DFT results

- MgZnMn₂O₆ (R3): r²SCAN+U E_f -2.11 eV per atom
- Pr₂TeS₂ (P3̄m1): r²SCAN+rVV10 E_f -2.19 eV per atom
- Ca₂Ni₁₅Zn₂ (R3̄m): r²SCAN E_f -0.09 eV per atom
- TaCo₄Au (F4̄3m): r²SCAN E_f -0.04 eV per atom
- CrMn₂SbN (P4/mmm): r²SCAN E_f -0.36 eV per atom
- AgSnIrS3 (Cmcm): r²SCAN E_f -0.38 eV per atom
- HfPd₆Cu₂ (C2/m): r²SCAN E_f -0.39 eV per atom
- YBr₂Cl (C2/m): r²SCAN+rVV10 E_f -2.31 eV per atom
- MoNi₂Rh (Pmm2): r²SCAN E_f -0.10 eV per atom
- Mn₂GaV₂Se₈ (Imm2): r²SCAN E_f -0.83 eV per atom
- PrGdV2O8 (I-4m2): r²SCAN E_f -3.24 eV per atom
- C₆H₅FN₂O₄ (Pc): r²SCAN+rVV10 E_f -0.61 eV per atom
- Ca2MnVO7 (Cm): r²SCAN+U E_f -2.54 eV per atom
- KAgSeO₄ (P31c): r²SCAN E_f -1.01 eV per atom
- Zn4MnO5 (Cm): r²SCAN+U E_f -1.75 eV per atom
- SrScRh6B4 (Pmmm): r²SCAN E_f -0.66 eV per atom
- LaAgPF (P4/nmm): r²SCAN E_f -2.12 eV per atom
- ZrTe₂Br₅ (C2/m): r²SCAN+rVV10 E_f -1.05 eV per atom
- Sr2Ag7Al3 (P2/m): r²SCAN E_f -0.25 eV per atom
- Sc2PtAlS (P4/nmm): r²SCAN E_f -1.50 eV per atom
- MnCrNbTe4 (Cm): r²SCAN E_f -0.45 eV per atom
- BaCuZn (P6₃/mmc): r²SCAN E_f -0.10 eV per atom
- Y₃Pt₃Al (Cmcm): r²SCAN E_f -1.24 eV per atom
- Ba₂Zn₁₅In₂ (R3̄m): r²SCAN E_f -0.16 eV per atom
- Li₃SmY₂Se₆ (C2/m): r²SCAN E_f -1.95 eV per atom
- CsDySnI₆ (P312): r²SCAN+rVV10 E_f -1.27 eV per atom
- TlEuMo₂O₈ (Pbcn): r²SCAN E_f -2.30 eV per atom
- BaAuInSn₂ (Imm2): r²SCAN E_f -0.59 eV per atom
- AgCu2Cl6 (P-1): r²SCAN+U+rVV10 E_f -0.65 eV per atom
- Sc₄FeZn₃ (P4/mmm): r²SCAN E_f -0.29 eV per atom
- NaUO₂(AsO₄) (P1̄): r²SCAN E_f -2.41 eV per atom
- YFe₂Al₂C (P4/mmm): r²SCAN E_f -0.23 eV per atom